Computed values

Calculations on rhombohedral Ag$_2$LiAsBr$_6$ (R3) with r2SCAN+rVV10 yield an energy above hull of 39 meV/atom, a cohesive energy of 2.67 eV/atom and a density of 4.89 g/cm³.